Calculated properties

Formula & Symmetry & Method & Volume [Å³/atom] \\
\hline
Ta4ZrNb & P2/m, monoclinic & PBEsol & 18.3 \\